{"compound": "orthorhombic NbW6Mo", "space_group": "Cmmm, orthorhombic", "method": "r²SCAN", "resistivity times mean free path along worst axis [×10⁻¹⁶ Ω m²]": 9.89}
{"compound": "cubic Rb2LiYCl6", "space_group": "Fm-3m, cubic", "method": "r²SCAN+rVV10 shifted to the HSE06 gap", "refractive index at long wavelengths": 1.69, "electronic permittivity": 2.84, "refractive index at 589 nm": 1.71, "Abbe number": 44, "onset of direct absorption at 1 per μm [eV]": 6.51, "calculated onset above band gap [eV]": 0.16}